DFT results

cubic Y2O3 [Ia-3], yttrium–oxygen divacancy (V_Y–V_O), most favourable atomic arrangement for each defect charge by DFT (r2SCAN) (remark: a doubtful electronic state; not checked against measurements) => relaxation volume at charge -3, Fermi level at the top of the valence band 13.4 Å³, relaxation volume in charge state -3 with the Fermi level at the conduction band minimum 0.4 Å³, (dE_f/dε_∥)_min over orientations, (001) biaxial strain, tension positive, q = -3, E_F = E_VBM -127 meV/%, maximum dE_f/dε over defect orientations for biaxial tensile strain in the (001) plane, q = -3, E_F at the VBM -119 meV/%, lowest slope of formation energy vs. tensile strain among defect orientations, uniaxial stress along [110], charge -3, Fermi level at the valence band maximum -103 meV/%, strain coefficient of the formation energy (tension positive) for uniaxial loading along [110] with free lateral relaxation, most positive over orientations, charge -3, Fermi level at E_V 1 meV/%
monoclinic ZrO2, interstitial Al (Al_i), at the global minimum of its migration energy profile by DFT (r2SCAN) (remark: not checked against measurements) => relaxation volume at charge +3, Fermi level at the top of the valence band 6.7 Å³, relaxation volume in charge state +3 with the Fermi level at the conduction band minimum 7.0 Å³
α-Al2O3 [R-3c], interstitial H (H_i), most favourable atomic arrangement for each defect charge by DD-r²SCAN (remark: not checked against measurements) => relaxation volume at charge +1, Fermi level at the top of the valence band 3.0 Å³, relaxation volume in charge state +1 with the Fermi level at the conduction band minimum 11.0 Å³, sensitivity of the defect formation energy to biaxial tensile strain in the (001) plane, charge state +1, electron chemical potential at the VBM 24 meV/%, lowest slope of formation energy vs. tensile strain among defect orientations, uniaxial stress along [100], charge +1, Fermi level at the valence band maximum -22 meV/%, strain coefficient of the formation energy (tension positive) for uniaxial loading along [100] with free lateral relaxation, most positive over orientations, charge +1, Fermi level at E_V 31 meV/%
diamond cubic Si, F–vacancy complex (F_i–V_Si), most favourable atomic arrangement for each defect charge by hybrid DFT (HSE06) => relaxation volume at charge +1, Fermi level at the top of the valence band -0.5 Å³, relaxation volume in charge state +1 with the Fermi level at the conduction band minimum -3.4 Å³, (dE_f/dε_∥)_min over orientations, (001) biaxial strain, tension positive, q = +1, E_F = E_VBM -34 meV/%, maximum dE_f/dε over defect orientations for biaxial tensile strain in the (001) plane, q = +1, E_F at the VBM 80 meV/%, lowest slope of formation energy vs. tensile strain among defect orientations, uniaxial stress along [110], charge +1, Fermi level at the valence band maximum -52 meV/%, strain coefficient of the formation energy (tension positive) for uniaxial loading along [110] with free lateral relaxation, most positive over orientations, charge +1, Fermi level at E_V 89 meV/%